With PBEsol, we obtain for the Bi_In defect in cubic InP (F4̄3m, no. 216) (1/16 substitution) a substitution energy E_sub of 1.68 eV.
With optB86b-vdW, we obtain for the Zr_Sb defect (next to 6 Se) in Sb₂Se₂Te (R3m, no. 160) (1/14 substitution) (remark: doubtful: it includes the strain energy of another functional's geometry) a substitution energy E_sub of -2.38 eV.